Calculated properties

Q: What does r2SCAN give for rubidium bismuth selenide (Rb2Bi4Se7) [P21/m]?
A: The bulk modulus is 29 GPa.

Q: What does r2SCAN give for SrHgCd2 intermetallic [Cmcm]?
A: The bulk modulus is 44 GPa.